crystal  space group  system  theory  mean atomic volume [Å^3/atom]
Hf-Ti-Zn compound HfTi2Zn3  P4/mmm  -  PET-OMat-S (machine-learned potential)  16.4
half-Heusler TaFeSb  F-43m  +0.8% biaxial strain in the (111) plane  r²SCAN+rVV10  17.3